Computed values

formula, space group, theory, remark, result
In₄AlAs₃Sb₂, R3m, DFT (PBEsol), -, lowest optical phonon at the zone centre (negative if imaginary) 26.70 cm⁻¹
Pd₂TeSe₆, P3̄1m, SevenNet-l3i5 (machine-learned potential), -, lowest optical phonon at the zone centre (negative if imaginary) 41.08 cm⁻¹
Fe₅Sn, P3̄m1, DFT (PBEsol), -, lowest optical phonon at the zone centre (negative if imaginary) 148.6 cm⁻¹
Zr₅NbC₅, C2/m, DFT (PBEsol), -, lowest optical phonon at the zone centre (negative if imaginary) 167.3 cm⁻¹
Cu₂SiTe₃, Fdd2, DFT (PBEsol), -, lowest optical phonon at the zone centre (negative if imaginary) 34.99 cm⁻¹
Ir₅CuAl₄, P4/mmm, DFT (PBEsol), -, lowest optical phonon at the zone centre (negative if imaginary) 63.80 cm⁻¹
Au3Ag2, P4/m, DFT (PBEsol), -, lowest optical phonon at the zone centre (negative if imaginary) 70.49 cm⁻¹
CaNi₄Sn₆, I4̄2m, MACE-MPA-0 (machine-learned potential), -, lowest optical phonon at the zone centre (negative if imaginary) 47.27 cm⁻¹
NbMoSi, Pnma, DFT (PBEsol), -, lowest optical phonon at the zone centre (negative if imaginary) 108.4 cm⁻¹
Fe₃Co₂, I4/mmm, EAM (force field), -, lowest optical phonon at the zone centre (negative if imaginary) 169.5 cm⁻¹
Hf2PdNi3Al2, P3m1, DFT (PBEsol), -, lowest optical phonon at the zone centre (negative if imaginary) 97.55 cm⁻¹
BaAu₂SnS₄, I222, SevenNet-l3i5 (machine-learned potential), -, lowest optical phonon at the zone centre (negative if imaginary) 30.68 cm⁻¹
SnGeSiO₆, P312, DFT (PBEsol), -, lowest optical phonon at the zone centre (negative if imaginary) 199.3 cm⁻¹; mean electronic relative permittivity 4.204; long-wavelength refractive index (mean over directions) 2.050; birefringence (extraordinary less ordinary index) -0.034
TiVSi4, C2/m, DFT (PBEsol), -, lowest optical phonon at the zone centre (negative if imaginary) 165.6 cm⁻¹
TiCrC, R3m, DFT (PBEsol), -, lowest optical phonon at the zone centre (negative if imaginary) 265.9 cm⁻¹
PtNiZn₃, C2/c, MACE-MPA-0 (machine-learned potential), -, lowest optical phonon at the zone centre (negative if imaginary) 59.53 cm⁻¹
AgSnMnTe₃, P2₁/m, DFT (PBEsol), -, lowest optical phonon at the zone centre (negative if imaginary) 26.57 cm⁻¹
RuRh₂Co, P4/mmm, r2SCAN meta-GGA, doubtful, lowest optical phonon at the zone centre (negative if imaginary) 137.7 cm⁻¹
VB₃, C2/m, PET-OMat-S (machine-learned potential), -, lowest optical phonon at the zone centre (negative if imaginary) 316.0 cm⁻¹
Ni₂AgCuIn₈, P422, MACE-MPA-0 (machine-learned potential), -, lowest optical phonon at the zone centre (negative if imaginary) 48.66 cm⁻¹
ZrPtCuAl, F-43m, EAM (force field), -, lowest optical phonon at the zone centre (negative if imaginary) 121.7 cm⁻¹
Mo₅Ir₄Rh, P4/mmm, DFT (PBEsol), -, lowest optical phonon at the zone centre (negative if imaginary) 59.71 cm⁻¹
W₂Co₃Pt₄, C2/m, DFT (PBEsol), -, lowest optical phonon at the zone centre (negative if imaginary) 82.95 cm⁻¹
SrPtAl₂, R3̄m, MACE-MPA-0 (machine-learned potential), -, lowest optical phonon at the zone centre (negative if imaginary) 73.66 cm⁻¹